Crystal; Space group; Theory; r2SCAN+U thermal pressure coefficient at 300 K [MPa/K]
Cs2NaMoF6; Fm-3m; r²SCAN+U; 3.39